Calculated properties

Within DFT-r2SCAN, the (013) face of Au$_{2}$PdV$_{2}$ (space group Immm) is found to have a work function Φ of 4.3 eV.

Within DFT-r2SCAN, the (311) face of Fe$_{3}$Rh$_{4}$ (space group C2/m) is found to have a work function Φ of 4.7 eV.

Within r2SCAN+rVV10, the (310) face of Ag$_{2}$PdS (space group Cmcm) is found to have a work function Φ of 4.5 eV.

Within DFT-r2SCAN, the (10-14) face of O$_{2}$ScY (space group R-3m) is found to have a work function Φ of 3.5 eV.

Within DFT-r2SCAN, the (11-20) surface of Ti2Cu3Al (space group P63/mmc) is found to have a work function Φ of 4.3 eV.

The (011) surface of Sr2Ag2BiAs (space group Pmmn) was studied in r2SCAN+rVV10, where its work function Φ equals 3.5 eV.

The (0001) surface of CaC2 (space group R-3m) was studied in DFT-r2SCAN, where its work function Φ equals 3.0 eV.

The (210) face of BMnRh (space group Pnma) was studied in DFT-r2SCAN, where its work function Φ equals 4.7 eV.